[PBEsol ΔSCF on r2SCAN+rVV10 geometries] F-covered AlN(0001) (3 F per 4 topmost Al), surface Al atom (bonded to 3 N, and to Br of the adsorbate; 1.8 Å below the adsorbate-free surface's top heavy atom) beside intact adsorbed HBr, 1.00 nm⁻² coverage (remark: its lab check passed, but had no case like this; the slab has an unscreened polarization field; the slab's own field lowers the top's lines by roughly 0.55 eV against the substrate's; at best metastable, as a reacted form is lower; a bond of the surface opens): Al 2p3/2 binding energy shift relative to the substrate peak = 0.27 eV
[PBEsol ΔSCF on r2SCAN+rVV10 geometries] surface-hydroxylated (0001) α-Al₂O₃ (areal density of bridging OH = 15.3 nm⁻²), Al atom (in C4H10AlO4; bonded to 2 O, and to 3 O of the surface) of the adsorbed product of the step O-AlMe(OiPr)* + O3 → O-Al(OiPr)(OOOMe)* (earlier: AlMe2(OiPr) monomer binds at O-H and loses Me as CH4), 0.73 nm⁻² coverage (remark: its lab check passed, but had no case like this; the product may have lower forms): Al 2p3/2 binding energy shift relative to the substrate peak = 0.36 eV